| crystal | space group | method | remark | result |
|---|---|---|---|---|
| KUBS₄ | P2₁/m | r2SCAN meta-GGA | - | magnitude of m_s(U) with SOC 1.82 Bohr magnetons; total spin magnetic moment with spin-orbit coupling 1.91 μB per formula unit |
| Ag₅AlCl₈ | I4̄m2 | r2SCAN+rVV10 | - | average atomic basin volume of silver from Bader analysis 22.7 Å^3; average atomic basin volume of aluminum from Bader analysis 4.6 Å^3; average atomic basin volume of chlorine from Bader analysis 31.3 Å^3 |
| CaNbGe3 | P63/mmc | r2SCAN meta-GGA | metallic, and in good metals electrons carry most of the heat | bulk modulus divided by modulus of rigidity 1.86; longitudinal sound velocity 5.35 km s⁻¹; transverse elastic wave velocity v_t 2.99 km s⁻¹; Debye velocity 3.33 km s⁻¹; Θ_D 363 K; lower limit of lattice thermal conductivity 0.84 W m-1 K-1 |
| TaF₅ | Pnma | r2SCAN+rVV10 | - | binding energy per atom relative to free atoms (SOC included) 5.51 eV/atom |
| Sc₂Rh₂Ga₃Ge | Cm | r2SCAN meta-GGA | - | formation energy -0.82 eV/atom |
| InAlSe3 | Cmc21 | r2SCAN+rVV10 | - | average atomic basin volume of indium from Bader analysis 16.7 Å^3; average atomic basin volume of aluminum from Bader analysis 6.5 Å^3; average atomic basin volume of selenium from Bader analysis 35.1 Å^3 |
| KHTeO₃ | P1̄ | r2SCAN shifted to the HSE06 gap | - | energy at which direct absorption first reaches 1 per micrometre 4.91 eV; calculated onset energy in excess of the band gap E_g 0.31 eV; energy at which direct absorption first reaches 10 per micrometre 5.36 eV; absorption coefficient at 589 nm from direct transitions 0.00 per μm; photovoltaic efficiency limit of a 0.5 μm film from direct optical transitions 0.0 % |
| TlCu₂SnCl₈ | P1̄ | r2SCAN+U+rVV10 | - | Tl-site V_zz -10.5 ×10²¹ V/m²; electric field gradient asymmetry η at the thallium nucleus 0.19; Cu-site V_zz -7.00 ×10²¹ V/m²; electric field gradient asymmetry η at the copper nucleus 0.43; magnitude of e²qQ/h at the Cu site 37.2 MHz; max. NQR freq. (Cu) 19.2 MHz |
| Sc₄Pt₃Sn | R3̄m | r2SCAN meta-GGA | - | worst-axis ρ_0λ 19.4 ×10⁻¹⁶ Ω m² |
| NH₄Sn(SO₄)F | P2₁/c | r2SCAN+rVV10 | - | formation energy -1.26 eV/atom |
| CaCu₆Al₅ | Fddd | r2SCAN meta-GGA | - | atomic volume 14.4 A^3/atom |
| LaRhAs | P6₃/mmc | r2SCAN meta-GGA | - | intensity reflection coefficient at 450 nm 41 %; intensity reflection coefficient at 550 nm 43 %; intensity reflection coefficient at 633 nm 48 %; intensity reflection coefficient at 650 nm 49 % |